Calculated properties

| Formula | Case | Functional | Remark | Result |
|---|---|---|---|---|
| amorphous In-Ga-Zn oxide (In:Ga:Zn = 10:1:1) | In atom (bonded to 6 O; 3.68 Å from the defect) at interstitial H (charge -1; as a hydroxyl; nearest metals In at 2.6 Å, In at 2.6 Å, In at 2.8 Å, In at 2.9 Å and In at 3.0 Å) | HSE06 on r2SCAN geometries | such values missed their lab check, which had only other elements; a learned potential made the glass; it may ionize in a larger cell; metals trap two of the electrons, and in HSE06 such forms are almost never as stable as charge +1; includes a lasting rearrangement of the glass | indium-115 quadrupolar coupling C_Q 172 MHz |
| amorphous InGaZnO4 (cooled at 3 K/ps) | In atom (bonded to 5 O at 2.02 to 2.18 Å), defect-free, quenched sample 8 | HSE06 on r2SCAN geometries | such values missed their lab check, which had only other elements; a learned potential made the glass | indium-115 quadrupolar coupling C_Q 370 MHz |
| In-Ga-O in the amorphous phase (In:Ga at. ratio 3:1) | In atom (bonded to 5 O at 2.07 to 2.19 Å), defect-free quenched configuration #3 | HSE06 on r2SCAN geometries | such values missed their lab check, which had only other elements; a learned potential made the glass | indium-115 quadrupolar coupling C_Q 265 MHz |
| amorphous 5:1:3 indium-gallium-zinc oxide | In atom (neighbours O at 2.11, 2.13, 2.15, 2.29, 2.31 and 2.36 Å; nearest metal Ga at 3.02 Å; 2.77 Å from the defect) at interstitial H (charge +1; as a hydroxyl; nearest metals Zn at 2.4 Å, In at 2.7 Å, Ga at 2.8 Å, In at 2.8 Å and Zn at 3.0 Å) | LAK on r2SCAN geometries | such values missed their lab check, which had only other elements; a learned potential made the glass | indium-115 quadrupolar coupling C_Q 130 MHz; EFG asymmetry parameter η 0.52 |